{"compound": "half-Heusler HfPdSn", "system": "V_{Hf} migration, path: the easiest", "method": "HSE06 on a learned potential's paths", "energy barrier E_mig for migration confined to the ion's own sites [eV]": 2.68}
{"compound": "MgZn₃Se₄", "space_group": "#215", "system": "V_{Mg} migration, ion charge: 2, path: the easiest", "method": "r²SCAN on a learned potential's paths", "energy barrier E_mig for migration confined to the ion's own sites [eV]": 1.66}